According to optB88-vdW//rev-vdW-DF2, the tungsten film growth reaction W(CH3)6(g) + 6 HCOOH(g) → W(s) + 12 CO(g) + 15 H2(g) (remark: this method missed its lab check, putting depositions too far uphill) has an electronic energy of reaction of 13.14 eV, a free energy of reaction, ΔGr, at 200 °C and a partial pressure of 1 bar for each gas of -2.80 eV, a free energy of reaction, ΔGr, at 300 °C and a partial pressure of 1 bar for each gas of -5.42 eV and a free energy of reaction, ΔGr, at 400 °C and a partial pressure of 1 bar for each gas of -8.06 eV.